First-principles data

orthorhombic Ti5Si4 (Pnma), iron dissolved at low concentration
functional: r²SCAN
heat of solution of Fe on Ti's site: 0.09 eV
heat of solution of Fe on Ti's site at saturation: 0.45 eV
change of volume by one atom of Fe on Ti's site: -6.6 Å³